Calculated properties

* gaseous Pt(OH)(Me-amd), name: (N,N'-dimethylacetamidinato)(hydroxo)platinum: G0W0@ωB97X-D3(BJ)//ωB97X-D3(BJ) (remark: not checked against measurements) vertical ionization energy from occupied level 1 (counted from the HOMO, degenerate levels as one) 7.8 eV, vertical ionization energy from occupied level 2 (counted from the HOMO, degenerate levels as one) 8.1 eV, vertical ionization energy from occupied level 3 (counted from the HOMO, degenerate levels as one) 8.4 eV, vertical ionization energy from occupied level 4 (counted from the HOMO, degenerate levels as one) 8.8 eV, vertical ionization energy from occupied level 5 (counted from the HOMO, degenerate levels as one) 9.7 eV, vertical ionization energy from occupied level 6 (counted from the HOMO, degenerate levels as one) 10.4 eV
* reaction IrCp(CO)2* → IrCp(CO)* + CO* on Ir(100): optB88-vdW//rev-vdW-DF2 (remark: the same calculation in rev-vdW-DF2 missed its lab check; it probably has a faster way to split; no saddle, as the path falls straight to the products) apparent barrier along the proposed path, referenced to the gas-phase reactant -4.43 eV
* alpha-GaN, Na_{i} defect, +1 charge state, 1 × 10²⁰ defects per cm³, excluding scattering by free carriers, isotropic average: HSE06 (partly with r2SCAN force constants) + T-matrix and Boltzmann transport (remark: the same calculation in r2SCAN missed its lab check on dopants that give free carriers; the defect's scattering is probably a little low) κ_lat at 300 K with boundary scattering (L = 20 nm) 15.7 W/mK, κ_lat at 300 K with boundary scattering (L = 100 nm) 34.4 W/mK, κ_lat at 300 K with boundary scattering (L = 1000 nm) 74.6 W/mK
* NH2/NH-terminated β-Si3N4(0001) (6.0 NH2 nm⁻², 6.0 NH nm⁻²), band of the antisymmetric Si-N stretch of NH bonded to two Si (one mode per cell) at the reacting site after the step Ru(dmbd)(CO)3 → Ru(dmbd)(CO)2* + CO (dmbd = 2,3-dimethylbutadiene), slab model with a cell area of 1.5 nm²: rev-vdW-DF2 (remark: not checked against measurements; the product may have lower forms) infrared band strength per cell for out-of-plane polarisation 0.1 km/mol
* O_i point defect near the interface of a-Al2O3 on a-InGaZnO4, located 0.5 Å inside the amorphous InGaZnO4 layer from interface 2, coordinated by 1 O + 1 Zn at charge +2 and by 1 Al + 2 In + 1 Zn at charge -2: r2SCAN meta-GGA (remark: one site in one model; the glass itself may hold the carrier; includes a wider rearrangement of the stack; not converged with the cell's size; its depth differs with its charge; the same calculation in HSE06 missed its lab check) (+1/-2) charge transition level above the VBM of amorphous InGaZnO4 0.62 eV
* triclinic ordered GeSe0.75S0.25 (P-1, triclinic), Te_{S} defect, alloy with an ordered atomic arrangement: DD-RSH-CAM only thermodynamically stable charge state 0.00 e
* reaction Ru(dmbd)(CO)2* → Ru(CO)2* + dmbd* on Al/Ru-terminated RuAl(110), dmbd: 2,3-dimethylbutadiene: rev-vdW-DF2 (remark: this method missed its lab check; the saddle is mainly another motion than the bond's breaking) energy barrier for the surface reaction from the adsorbed initial state 1.10 eV
* OH-covered SiO2 (0001) surface (α-quartz model) with 9.7 silanediol-type hydroxyls per nm², counted as OH, etch step (*O)SiF3 + HF(g) + HF(g) → *OH + HF(g) + SiF4(g) (HF breaking the last Si-O back bond, with a second HF as the proton's relay; once the site has reacted with 1 HF), in-plane supercell area: 1.44 nm2: HSE06-D3(BJ)//r2SCAN+rVV10 (remark: r2SCAN+rVV10 missed its lab check on barriers; a higher saddle may lie on the way; other bonds change too; the saddle covers only a later part of the step) activation energy from the adsorbed state 0.96 eV, TS energy relative to separated reactants -0.04 eV, effective activation energy Ea,eff (largest uphill climb from any state to a later one, desorption included) 0.96 eV
* AlCl3 adsorbed on Al-terminated θ-CuAl2(001) precovered with 1.1 iPr-amd per nm², 1.83 nm² cell, iPr-amd: N,N'-diisopropylacetamidinate: RPBE//rev-vdW-DF2 (remark: the same calculation in rev-vdW-DF2 missed its lab check on clean surfaces; the clean surface's cell may differ in width) shift in adsorption energy vs. the clean surface (positive if weaker) 0.27 eV
* a shorted capacitor of tetragonal (P4mm) BaTiO3 (001) between Pt(001) electrodes, 17 cation planes thick, ending in BaO, fcc Pt strained to fit the film, abrupt single-domain model, with Pb in place of all the outermost cations at its top interface, polarized toward the top interface: TASK on r2SCAN+rVV10 geometries (remark: the same calculation in HSE06 missed its lab check) Schottky barrier for electrons ΦBn (P away from the contact) 0.83 eV, electron barrier height for polarization directed toward the interface 0.81 eV, φBp at the interface where P points from the electrode into the film 1.80 eV, hole Schottky barrier height with polarization pointing toward the interface 1.82 eV
* one Ta atom adsorbed on 4% biaxially tensile-strained free-standing pristine monolayer 1H-WSe2: r2SCAN+rVV10 (remark: not checked against measurements; may not be converged) energy barrier for passing through the monolayer from its lowest-energy site 4.50 eV
* bixbyite In2O3 (Ia-3), Ga on In's site next to a vacancy of In, on the In site with 6 O neighbours at a mean 2.18 Å and the In site with 6 O neighbours at a mean 2.19 Å, net spin 1 μB at charge -2 and 0 μB at charge -3, in a metastable form at charge -2: DD-r2SCAN (remark: one charge is never the lowest (negative U); the host also self-traps holes; such values missed their lab check) luminescence band width at 0 K for capture of a hole by the defect with charge -3 0.44 eV
* reaction AlH2(EtCp)* → AlH2* + (EtCp)* on Al-terminated NiAl(100): optB88-vdW//rev-vdW-DF2 (remark: the same calculation in rev-vdW-DF2 missed its lab check; an adsorbate's ring lies on the surface, and has nearly left its metal; the barrier may be far too high, as the top wasn't joined to the reactant; no saddle, as the path falls straight to the products) maximum energy along the proposed reaction path, relative to the adsorbed reactant 0.32 eV
* monoclinic ZrO2 (P21/c, monoclinic), Cl_{O} defect, O site with Zr coordination number 3 and average bond distance 2.09 Å, supercell moment 0 μB for charge +1, 1 μB for charge 0: HISS ΔQ (+1/0) 1.77 amu^½ Å, largest atomic displacement between the +1 and 0 charge states 0.18 Å
* reaction Hf(MeCp)2(NH)* → Hf(MeCp)2* + NH* on Hf/N-terminated HfN(100): rev-vdW-DF2 (remark: the barrier may be far too high, as the path may not begin at the reactant's lowest pose) Hf–N distance in the transition state, breaking bond 3.26 Å, magnitude of the TS imaginary frequency with the slab atoms held fixed 145 cm-1, Bader charge on the adsorbate in the transition state (net) -1.00 e, ZPVE correction to the forward barrier height 0.06 eV
* amorphous indium-zinc oxide (5:1 In:Zn), hydroxyl's O at interstitial H (charge +1): LAK on r2SCAN geometries (remark: such values missed their lab check; a learned potential made the glass; some sites include a lasting rearrangement of the glass) ¹⁷O C_Q magnitude (mean of 28 sites) 5.26 MHz, unsigned ¹⁷O QCC (C_Q), min. over 28 sites 3.12 MHz, largest absolute ¹⁷O NQCC (C_Q) of 28 oxygen sites 7.07 MHz, 1σ scatter of absolute ¹⁷O C_Q values over 28 sites 1.02 MHz, ¹⁷O C_Q magnitude (mean of the 6 sites with 2 In and 1 Zn neighbors) 5.35 MHz, average absolute quadrupolar coupling constant C_Q of O-17, 17 sites bonded to 3 In 5.17 MHz
* gaseous SiEt4, name: tetraethylsilane: binary-encounter-Bethe (BEB) theory on G0W0 levels//ωB97X-D3(BJ) (remark: this method missed its lab check) total electron-impact ionization cross section at the peak 28.3 Å²
* CH3CH2CH3* on Al/Cu-terminated η2-CuAl(001), Miller indices in the b < c < a setting: r2SCAN+rVV10//rev-vdW-DF2 (remark: the same calculation in rev-vdW-DF2 missed its lab check on binding energies) ΔG_ads (harmonic approximation, 200 °C, 10 Pa) 0.73 eV, ΔG_ads (harmonic approximation, 300 °C, 10 Pa) 0.94 eV, ΔG_ads (harmonic approximation, 400 °C, 10 Pa) 1.14 eV
* K_i point defect near the interface of a-SiO2 on a-InGaZnO4, 2.0 Å into the amorphous SiO2 from interface 2, bonded to 6 O at charge +1, Fermi level at the VBM of amorphous InGaZnO4, against bcc K: HSE06 hybrid DFT (remark: one site in one model; a hybrid's energy for a metal is a doubtful reference; not checked against measurements) defect formation energy E_f for q = +1 -4.80 eV
* amorphous indium-zinc oxide (1:1 In:Zn), In atom (neighbours O at 2.09, 2.10, 2.15, 2.15 and 2.20 Å; nearest metal Zn at 2.99 Å; 2.35 Å from the defect) at an O vacancy (charge +2; the missing O was bonded to 4 In; nearest metals In at 2.2 Å, In at 2.3 Å, In at 2.4 Å, In at 2.8 Å and Zn at 3.2 Å): r2SCAN meta-GGA (remark: such values missed their lab check, which had only other elements; a learned potential made the glass) ¹¹⁵In quadrupolar coupling constant C_Q 337 MHz, EFG asymmetry parameter η 0.01
* an As vacancy with added F near the interface of pseudomorphic In0.5Ga0.5As on InP(001), 0.8 Å into the In0.5Ga0.5As from interface 1: HSE06 hybrid DFT (remark: one site in one model; its depth differs with its charge; not checked against measurements) energy to release F into an interstitial site 8.2 Å into In0.5Ga0.5As, Fermi level mid-gap in In0.5Ga0.5As 1.99 eV, F trapping energy relative to the F interstitial 8.2 Å into In0.5Ga0.5As (positive = bound), EF = EC of In0.5Ga0.5As 1.99 eV
* Mg/Ge co-substituted AlN in the layered hexagonal phase, kept flat, with cation-site fractions of 16.7% and 16.7%, respectively, zero pressure, one Al32Mg8Ge8N48 SQS: r2SCAN+rVV10 (remark: not checked against measurements) energy above the wurtzite phase 250.5 meV per formula unit
* rhombohedral perovskite LaAlO3, V_{O}-V_{O} complex, net charge 0 e: r2SCAN meta-GGA (remark: such values missed their lab check, which had only other elements) Al 2p binding energy shift relative to defect-free bulk in the initial-state approximation (single atom 1.3 Å from the defect centre) -0.23 eV, initial-state contribution to the La 3d XPS binding-energy shift from the pristine crystal, averaged over 2 atoms 2.3 Å from the defect centre -0.40 eV, Al 2p binding energy shift relative to defect-free bulk in the initial-state approximation (single atom 3.0 Å from the defect centre) 0.05 eV, Al 2p binding energy shift relative to defect-free bulk in the initial-state approximation (single atom 3.1 Å from the defect centre) 0.06 eV, La 3d binding energy shift from the defect-free crystal in the initial-state approximation, for one atom 3.5 Å from the defect centre (lower value of 2 site types at this distance) -0.18 eV, initial-state ΔEB(La 3d) w.r.t. perfect crystal (one atom at r = 3.5 Å from defect center, higher-valued of 2 site types at this r) -0.12 eV
* initial complex formed between AlH(CH3O)(CH3) and CH3OH in the gas phase before protolytic cleavage to AlH(CH3O)2 and CH4, multiplicity: singlet: PBE0-D3(BJ)//ωB97X-D3(BJ) (remark: not checked against measurements) enthalpy minus the summed enthalpies of the isolated reactants, all at 298 K -82.8 kJ/mol